At the DFT (PBEsol) level, BaYNi2Si2 (space group P4mm) shows an elastic stiffness coefficient c33 of 36.67 GPa, an elastic stiffness coefficient c44 of 26.13 GPa, a directionally averaged bare plasma frequency of 3.018 eV, a bare in-plane plasma frequency ωp,ab of 3.567 eV, a Drude plasma frequency for light polarized along c of 1.371 eV and a mean ρ0 × λ over crystal directions of 20.55 10⁻¹⁶ Ω m².
At the DFT (PBEsol) level, FePtP (space group P4/nmm) shows an elastic stiffness coefficient c33 of 400.4 GPa, an elastic stiffness coefficient c44 of 20.96 GPa, a Poisson's ratio (Voigt–Reuss–Hill average) of 0.392, a longitudinal sound speed in the polycrystalline material of 4.846 km s⁻¹, a shear sound speed (polycrystalline) of 2.041 km s⁻¹ and an elastic Debye temperature θD of 296.3 K.